Calculated properties

Cs2AuAs (Cmcm) by GGA-PBEsol => hole mass (harmonic mean over directions) 0.799 m_e
CdHg4Se4Te (I-4m2), (100) surface, 6.6 Å film by SCAN+rVV10 (remark: doubtful: it includes the strain energy of another functional's geometry) => surface energy 0.31 J/m²
MgY3N, (10-10) film, about 8 Å thick ({211} on the underlying cubic axes), with Sc for the outermost Y by r²SCAN => density of states within about 0.2 eV of the Fermi level 0.859 states/eV per atom
La$_{3}$Ga$_{4}$Cl (I4/mcm), Cl-site Se, 1 in 4 by r²SCAN => density of states within about 0.4 eV of the Fermi level 0.331 states/eV per atom
Ag$_{9}$Zn$_{2}$Ga (P4/mmm), neutral missing Zn atom, 24-atom cell by r²SCAN => density of states within about 0.4 eV of the Fermi level 0.285 states/eV per atom
Sr$_{4}$Nb$_{3}$O$_{10}$ (I4/mmm) by r²SCAN => density of states within about 0.4 eV of the Fermi level 0.254 states/eV per atom
Cu$_{5}$Ge(1 0 0) surface (C2/m), 3.8 Å film by r2SCAN+SOC => density of states within about 0.2 eV of the Fermi level 0.353 states/eV per atom
YScZn6 (P4/mmm), Au substituting for Zn (next to 2 Sc, 2 Y and 10 Zn), 1 in 24 by HISS => density of states within about 0.4 eV of the Fermi level 0.224 states/eV per atom